Ge3SSeTe [Cm] by r2SCAN+rVV10 -> directionally averaged hole effective mass (harmonic mean) 0.058 m_e
silver chromium thiophosphate (AgCrP2S6) [P2/c], nanosheet, 1L by DFT (r2SCAN) (remark: not the ground state; doubtful) -> directionally averaged hole effective mass (harmonic mean) 1.249 m_e
MgZn2O3 [Fmmm] by DFT-PBEsol (remark: doubtful: it relaxed to a cell whose proportions differ from the given one's by over 8%) -> directionally averaged hole effective mass (harmonic mean) 0.900 m_e
HfZrSn2S8 [I-4m2] by r2SCAN+D3(BJ)-ATM -> directionally averaged hole effective mass (harmonic mean) 0.849 m_e
LaScV2O8 [I-4m2] by DFT (r2SCAN) (remark: doubtful) -> directionally averaged hole effective mass (harmonic mean) 1.477 m_e
RbLiCdS2 [C2/m] by DFT (r2SCAN) -> directionally averaged hole effective mass (harmonic mean) 0.893 m_e
Cs4KAu5 [P4/mmm] by TASK -> directionally averaged hole effective mass (harmonic mean) 0.437 m_e
KTl2F7 [Cmmm] by vdW-DF2 (remark: doubtful) -> directionally averaged hole effective mass (harmonic mean) 2.333 m_e
MgPSe3 [R-3] by r2SCAN+rVV10 (remark: doubtful: differences from other cells or methods may come from unequal k-meshes, smearings or other settings) -> directionally averaged hole effective mass (harmonic mean) 0.834 m_e
La2OSe2 [Cmc2_1] by DFT (r2SCAN) (remark: doubtful) -> directionally averaged hole effective mass (harmonic mean) 0.980 m_e
Y2Sc5N7 [C2/m] by DFT (r2SCAN) -> directionally averaged hole effective mass (harmonic mean) 0.366 m_e
NaCN4H3O [Pmma], nanosheet, 1L by r2SCAN+D3(BJ) (remark: doubtful) -> directionally averaged hole effective mass (harmonic mean) 1.865 m_e
AlGeTe3 [P-31m], nanosheet, 1L by DFT (r2SCAN) -> directionally averaged hole effective mass (harmonic mean) 0.230 m_e
ScGeTaO6 [P4_2nm] by r2SCAN+D3(BJ) -> directionally averaged hole effective mass (harmonic mean) 1.901 m_e
LaTlSSe [R3m] by DFT (LDA) -> directionally averaged hole effective mass (harmonic mean) 0.399 m_e
MgBe3Cd2Se6 [P1] by DFT (r2SCAN) -> directionally averaged hole effective mass (harmonic mean) 0.455 m_e, energy of mixing ΔE_mix (reference states: Be2CdSe3 and Mg2CdSe3, both in space group Cc) 20.95 meV per atom
K4InBrCl4 [Cm] by SCAN+rVV10 -> directionally averaged hole effective mass (harmonic mean) 1.014 m_e
CuS2C2O6F6 [P-1] by rVV10 -> directionally averaged hole effective mass (harmonic mean) 3.821 m_e, largest single-site spin moment (m_max) 0.680 μ_B
Pb2GeBr6 [P-31m] by r2SCAN+rVV10 -> directionally averaged hole effective mass (harmonic mean) 0.953 m_e, arithmetic mean of the Voigt and Reuss shear moduli 7.41 GPa, E_VRH 19.38 GPa, c11 35.72 GPa, c12 13.10 GPa, c13 10.25 GPa
NaTaN2 [I-42d] by DFT-PBEsol (remark: doubtful) -> directionally averaged hole effective mass (harmonic mean) 1.328 m_e
Sr5N2SeS [Cm] by DFT (r2SCAN) -> directionally averaged hole effective mass (harmonic mean) 2.035 m_e, arithmetic mean of the Voigt and Reuss shear moduli 24.35 GPa, E_VRH 62.75 GPa, energy of mixing ΔE_mix (reference states: Sr5N2S2 and Sr5N2Se2, both in space group C2/m) 2.028 meV per atom, νH 0.288, vL (polycrystal) 4.469 km s⁻¹
Si2SSe3 [C2/m] by BEEF-vdW (remark: doubtful) -> directionally averaged hole effective mass (harmonic mean) 2.312 m_e
Be3Zn3SiGe5As12 [C2] by DFT-PBEsol -> directionally averaged hole effective mass (harmonic mean) 0.146 m_e, energy of mixing ΔE_mix (reference states: BeZnSi2As4 and BeZnGe2As4, both in space group C2) 0.935 meV per atom
MgTa2Se2S2 [Pnnm] by DFT (r2SCAN) -> directionally averaged hole effective mass (harmonic mean) 0.567 m_e, arithmetic mean of the Voigt and Reuss shear moduli 55.93 GPa, E_VRH 138.6 GPa, energy of mixing ΔE_mix (reference states: MgTa2S4 and MgTa2Se4, both in space group Pnnm) 7.202 meV per atom, νH 0.239, vL (polycrystal) 4.675 km s⁻¹
GaAl4As2Sb3 [Cm] by DFT (LDA) -> directionally averaged hole effective mass (harmonic mean) 0.274 m_e
AlGa3P4S12Se4 [P1] by DFT-PBEsol -> directionally averaged hole effective mass (harmonic mean) 0.708 m_e, energy of mixing ΔE_mix (reference states: AlPS3Se and GaPS3Se, both in space group P1) -0.011 meV per atom
thallium(I) oxide (Tl2O) [R-3m], nanosheet, 4 layers thick by rev-vdW-DF2 (remark: doubtful) -> directionally averaged hole effective mass (harmonic mean) 2.842 m_e
NaGeF2Br [P2_1/m] by TASK (remark: doubtful) -> directionally averaged hole effective mass (harmonic mean) 1.879 m_e
SrY2F8 [C2] by DFT (r2SCAN) (remark: doubtful) -> directionally averaged hole effective mass (harmonic mean) 2.802 m_e
LaAlTaNbO8 [P2] by hybrid DFT (HSE06) (remark: doubtful) -> directionally averaged hole effective mass (harmonic mean) 1.230 m_e
KLi2Sb [Pmmn] by DFT-PBEsol -> directionally averaged hole effective mass (harmonic mean) 0.342 m_e, arithmetic mean of the Voigt and Reuss shear moduli 11.71 GPa, E_VRH 28.73 GPa, νH 0.227, vL (polycrystal) 3.502 km s⁻¹
Hg4Sr3ZnO8 [R-3m] by hybrid DFT (HSE06) (remark: doubtful) -> directionally averaged hole effective mass (harmonic mean) 1.382 m_e